First-principles data

ScAuO2 [R-3m]; SCAN; CBM effective mass 0.37 m0
Ba2AsI [R3m]; PBEsol; CBM effective mass 0.54 m0
Cd2Al2Se5 [P-3m1]; r²SCAN+D3(BJ); CBM effective mass 0.16 m0
Au4Se4BrCl3 [P1]; LDA; CBM effective mass 0.29 m0